Simulation summary

Task: estimate the r2SCAN result for CrFe2 (I4/mmm).
Answer: average Bader volume per Cr atom 11.1 Å³ and average Bader volume per Fe atom 12.1 Å³

Q: What does r2SCAN give for monoclinic AgHfGe2O7 (C2, monoclinic)?
A: The DOS effective mass md* of the conduction band is 7.0 m0, the electron effective density of states (Nc) at 300 K is 4.7e+20 cm^-3, the separation between the lowest conduction band and the next one of the same spin is 3.51 eV, the mh* is 4.8 m0, the hole DOS effective mass is 4.8 m0 and the VB effective density of states at 300 K is 2.6e+20 cm^-3.

Task: estimate the r2SCAN result for tetragonal Sc4PtGa3 (P4/mmm, tetragonal).
Answer: volume-normalized absorption cross section of a small nanosphere in water (400–700 nm) 16 μm²/μm³ and volume-normalized absorption cross section of a small nanosphere in water (700–1350 nm) 3.9 μm²/μm³

Task: estimate the r2SCAN result for orthorhombic Cu6AuGa2 (Immm, orthorhombic).
Answer: energy width ΔE of the hyperbolic window 0.00 eV and average interband ε₂ between 800 and 2500 nm 44